DFT results

compound & system & theory & remark & highest zone-center phonon [cm⁻¹] \\
\hline
CuPt-ordered AsGa$_2$P & uniaxial strain ∥ [0001]: +3%, transverse dimensions constant & GFN1-xTB (tight binding) & without LO-TO splitting & 280 \\